Simulation summary

formula & space group & case & method & remark & strain energy E$_{s}$ [meV atom⁻¹] & σ (uniaxial, tension positive) [GPa] \\
\hline
LiLa2RuO6 & P21/c & +1.5% uniaxial strain along [010], other dimensions held & MACE-MPA-0 (machine-learned potential) & not the ground state & 0.990 & 1.625 \\